First-principles data

Calculations on an In atom (bonded to 6 O; 2.97 Å from the defect) at interstitial H (charge +1; as a hydroxyl; nearest metals Zn at 2.4 Å, Zn at 2.4 Å, In at 2.5 Å, Ga at 2.6 Å and Ga at 2.9 Å) in amorphous InGaZnO4 (cooled at 3 K/ps) with HSE06 on r2SCAN geometries (remark: such values missed their lab check, which had only other elements; a learned potential made the glass; includes a lasting rearrangement of the glass) yield an indium-115 quadrupolar coupling C_Q of -143 MHz.